Computed values

Task: estimate the DFT-HSE06 result for a Ru atom occupying a Zr lattice site in monoclinic O2Zr (charge -3, spin 1/2, about C1 symmetry, nucleus: O with 1 Ru at 2.06 Å and 3 Zr at 2.10 to 2.22 Å, 2.06 Å from the atom with the most spin) (remark: this charge is never the stable one).
Answer: atomic p spin population ρp (PAW sphere) 0.022 electrons

Q: What does DFT-HSE06 give for an O atom occupying a N lattice site paired with a Ca atom occupying an Al lattice site in AlN (charge +1, spin 1/2, about C1 symmetry, nucleus: N with 4 Al at 1.85 to 1.91 Å, 2.81 Å from the atom with the most spin)?
A: The atomic p spin population ρp (PAW sphere) is 0.041 electrons.

Task: estimate the DFT-HSE06 result for a N atom occupying an O lattice site paired with a F atom occupying an O lattice site in orthorhombic HfO2 (#29) (charge +1, spin 1/2, on the O site with 3 Hf at a mean 2.10 Å and the O site with 3 Hf at a mean 2.10 Å, about C1 symmetry, nucleus: O with 3 Hf at 2.03 to 2.15 Å, 2.81 Å from the atom with the most spin) (remark: the electron may be partly the host's own).
Answer: atomic p spin population ρp (PAW sphere) 0.019 electrons

Q: What does DFT-HSE06 give for Au on Al's site in alpha-Al2O3 (R-3c) (charge 0, spin 1, about C3 symmetry, nucleus: O with 3 Al at 1.84 to 2.00 Å and 1 Au at 2.16 Å, 2.16 Å from the atom with the most spin, mean of 3 alike)?
A: The atomic p spin population ρp (PAW sphere) is 0.147 electrons.

Task: estimate the DFT-HSE06 result for a Mn atom occupying a Ga lattice site paired with a Ca atom occupying a Ga lattice site in GaN (charge -1, spin 2, about Cs symmetry, nucleus: N with 1 Mn at 1.87 Å, 2 Ga at 1.91 Å and 1 Ca at 2.26 Å, 1.87 Å from the atom with the most spin).
Answer: atomic p spin population ρp (PAW sphere) -0.060 electrons

Q: What does DFT-HSE06 give for a Mn atom occupying a Hf lattice site in HfO4Zr (#7) (polar orthorhombic phase, Hf and Zr in alternate (001) planes, charge -1, spin 2, about C1 symmetry, nucleus: O with 2 Zr at 2.07 to 2.17 Å, 1 Hf at 2.15 Å and 1 Mn at 2.44 Å, 2.44 Å from the atom with the most spin)?
A: The atomic p spin population ρp (PAW sphere) is 0.024 electrons.